Crystal  Space group  Functional  Volume per atom [Å^3/atom]
Cd<sub>3</sub>PbSe<sub>4</sub>  Pmmm  r²SCAN  25